Calculated properties

- amorphous Si40C44H60 (SiC:H, [H] = 42 at.%), one H2O molecule, at one cell's lowest site, centred 2.45 Å from the nearest atom of the undisturbed glass, closest contact H to H 1.74 Å: PBE0-D3(BJ) on r²SCAN+rVV10 geometries (remark: not checked against measurements; the glass is a bond-switching model) solution energy (from the free gas, negative if bound) -0.38 eV
- CuAl2 (I4/mcm), boron interstitial (B_i), most stable site, B next to 5 Al and 2 Cu, B taken from α-rhombohedral B: r²SCAN+rVV10 on rescaled r²SCAN geometries (remark: not checked against measurements) solution energy (without zero-point energy) 1.11 eV
- the reaction 3 Mo(CO)6(g) + 1/3 Si3H8(g) → Mo3Si(s) + 18 CO(g) + 4/3 H2(g): rev-vdW-DF2 (remark: this method missed its lab check, putting depositions too far uphill) electronic reaction energy 13.74 eV, reaction free energy with each gas at 1 bar (200 °C) 2.00 eV, reaction free energy with each gas at 1 bar (300 °C) -0.23 eV, reaction free energy with each gas at 1 bar (400 °C) -2.42 eV
- defect complex of an oxygen vacancy and an added hydrogen atom near the a-HfO2/a-InGa3Zn2O8 heterointerface, 2.0 Å into the amorphous HfO2 from interface 1: HISS (remark: one site in one model; not checked against measurements) binding energy (positive if bound) relative to a free H atom (charge +1 before and after) 3.60 eV
- α-quartz SiO2(0001) with 9.7 geminal silanols per nm², etch step (*O)2SiF(OH) + HCl(g) → (*O)SiClF(OH) + *OH (HCl breaking the Si-O back bond), 1.44 nm² cell: rev-vdW-DF2//r²SCAN+rVV10 (remark: not checked against measurements) adsorption energy before reaction (negative if bound) -0.27 eV, reaction energy (from the separated reactants to the product) 0.81 eV, reaction energy (from the separated reactants to the product, at the best site found) 0.31 eV
- the gas-phase dissociative ionization e⁻ + ZrMeCl2 → ZrCl2⁺ + CH3 + 2 e⁻: PBE0-D3(BJ)//ωB97X-D3(BJ) (remark: not checked against measurements) thermochemical threshold energy at 0 K 10.31 eV
- dissociative electron capture by gaseous IrS3 to give IrS2⁻ and atomic sulfur: PBE0-D3(BJ)//ωB97X-D3(BJ) (remark: not checked against measurements) thermochemical threshold energy at 0 K 0.93 eV
- amorphous SiCN:H dielectric whose H atomic fraction is 39% (represented by Si36N22C28H54), reaction Si-H + CH3OH → Si-OCH3 + H2 of one molecule with one Si-H bond, at one 1.49 Å bond picked for a low transition state, with the attacked Si bonded to 1 H, 2 N and 1 C, and the leaving H to 1 Si: r²SCAN on r²SCAN+rVV10 geometries (remark: not checked against measurements; the glass is a bond-switching model) energy of the molecule beside the bond before it reacts (relative to the free gas and the empty glass) -0.28 eV
- N-doped (11-21)[1-100] symmetric tilt grain boundary in hcp Ru, interstitial, 2.39 solute atoms per nm²: r²SCAN + Landauer transport (remark: this method missed its lab check on pure metals' clean boundaries; may not be converged) specific resistance added to the clean boundary's 0.109 fΩ m², specific resistance 0.505 fΩ m², mean electron reflection probability 44.2 %, Landauer conductance per area 0.8751 ×10¹⁵ S/m²
- reactant complex (RC) of the protolysis TiF4(g) + CH3OH(g) → Ti(CH3O)F3(g) + HF(g), singlet: PBE0-D3(BJ)//ωB97X-D3(BJ) (remark: not checked against measurements) enthalpy at 298 K relative to the separated reactants -53.8 kJ/mol
- Si(111) with a full top-site H termination (one H per top Si atom) after adsorbing 5.2 H per nm², removal of one surface atom as SiH4(g), 1.15 nm² cell: RPBE//r²SCAN+rVV10 (remark: not checked against measurements; a rebuilt layer, which a real surface needn't reach; an upper bound) removal energy (at the easiest site found, with any ligands taken from the surface) 1.98 eV
- gas-phase abstraction Ru(C6H6)(chd) + CH3 → Ru(cyclo[CH2CHCHCHCHCH])(C6H6) + CH4, chd: 1,3-cyclohexadiene: PBE0-D3(BJ)//ωB97X-D3(BJ) (remark: the same calculation in ωB97M-V missed its lab check on activation energies) activation enthalpy at 298 K (from separated reactants, doublet path) 18.3 kJ/mol